{"formula": "Ba₂TiZrO₆", "sg": "P4/mmm", "case": "uniaxial strain ∥ [100]: +1%", "xc": "GGA-PBEsol", "average volume per atom [Å3/atom]": 14}